First-principles data

compound & case & method & remark & ε∞ along a & ε∞ (E ∥ b) & cc component of the high-frequency dielectric tensor ε∞ \\
\hline
anatase TiO2:Ga,Cl (2 Ga replacing Ti, 2 Cl replacing O, 8-formula-unit cell) & most stable configuration found, fully relaxed cell, P21 symmetry, ideal anatase axes with a ≤ b & LDA & the same calculation in PBEsol on the r2SCAN+rVV10 structure missed its lab check; the anatase cell is probably only metastable & 5.81 & 5.81 & 5.17 \\
8-formula-unit perovskite CaTiO3 cell containing 1 Mg in place of Ti and 1 vacant O site & zero-stress geometry in P1, lowest-energy atomic arrangement found, axes chosen so that apc ≤ bpc ≤ cpc & PBEsol on r2SCAN+rVV10 geometries & this method missed its lab check & 5.62 & 5.61 & 5.63 \\
anatase TiO2:Ga,Ta (1 Ga and 1 Ta at Ti sites, 16-formula-unit cell) & stress-free orthorhombic cell (Pmm2), most stable ordering examined, axes of the anatase prototype with a ≤ b & LDA & the same calculation in PBEsol on the r2SCAN+rVV10 structure missed its lab check & 6.58 & 6.56 & 6.00 \\
perovskite-phase CaHfO3 & orthorhombic Pnma film, (110) epitaxy, isotropic in-plane strain +2%, pseudocubic axes b ≥ a & LDA & the same calculation in PBEsol on the r2SCAN+rVV10 structure missed its lab check & 4.48 & 4.48 & 4.44 \\